First-principles data

OH/H-terminated GaAs(110) (one OH on each top-layer Ga, one H on each top-layer As), Si atom (in Cl5Si2; bonded to 3 Cl and Si) of the adsorbed product of the step O-H* + Si2Cl6 → O-Si(SiCl3)Cl2* + HCl (SiCl3 = trichlorosilyl), 0.74 nm⁻² coverage by PBEsol ΔSCF on r2SCAN+rVV10 geometries (remark: its lab check passed, but had no case like this; the surface is metastable, as it has a lower form; the product may have lower forms) → E_B(Si 2p3/2) (adsorbate-free surface E_vac = 0, calibrated to one experimental line) 107.76 eV
aqueous-phase scission of the silicon–oxygen bond in SiF3-OSi(OH)3 (a molecular model for SiO2) by the OH⁻ ion, no explicit water beyond the model, etchant concentration 1 mol·L⁻¹, associative mechanism by LC-ωPBE-D3(BJ)/SMD//B3LYP-D4 (remark: this method missed its lab check; with so few waters the separated reactants lie too high, so the etchant seems too reactive) → ΔG of the reactant complex vs. separated reactants (25 °C) -61.2 kJ mol⁻¹, free energy of TS1 (Si–O formation with H transfer) relative to the isolated reactants at 25 °C -53.0 kJ mol⁻¹, G_rel of the intermediate (adduct, 25 °C, separated reactants as reference) -134.7 kJ mol⁻¹, relative Gibbs energy of TS2 (Si-O cleavage and H transfer, 25 °C, separated reactants = 0) -43.0 kJ mol⁻¹, G_rel of the product complex (25 °C, reference: infinitely separated reactants) -91.9 kJ mol⁻¹
Si2H6* → 2 SiH3* over Cl-covered, Si-terminated NbSi2(10-12) at an Cl density of 9.1 nm⁻², surface cell area 1.53 nm² by optB88-vdW//rev-vdW-DF2 (remark: the same calculation in rev-vdW-DF2 missed its lab check on clean surfaces' barriers; the surface itself rearranges; the layer rearranges into a lower form than its reference; an adsorbed state may be short-lived; it may split as it lands; the layer has a lower arrangement that the search missed; counts from the reactant's rearranged layer; the top may be too high, as its layer is in a higher form than the reactant's; the search may have missed a lower arrangement of the layer; may include a further rebuilding of the surface; getting through the layer probably has a higher barrier; only an estimate, as no saddle converged) → energy barrier for the surface reaction from the adsorbed initial state 1.65 eV
gaseous GaCl2(hfac), name: dichloro(hexafluoroacetylacetonato)gallium by G0W0@ωB97X-D3(BJ)//ωB97X-D3(BJ) (remark: not checked against measurements) → electron binding energy of occupied level 8, numbered downward from the highest with degenerate levels taken together 14.8 eV, electron binding energy of occupied level 9, numbered downward from the highest with degenerate levels taken together 15.3 eV, electron binding energy of occupied level 10, numbered downward from the highest with degenerate levels taken together 15.8 eV, electron binding energy of occupied level 11, numbered downward from the highest with degenerate levels taken together 16.1 eV, electron binding energy of occupied level 12, numbered downward from the highest with degenerate levels taken together 16.7 eV, electron binding energy of occupied level 13, numbered downward from the highest with degenerate levels taken together 17.0 eV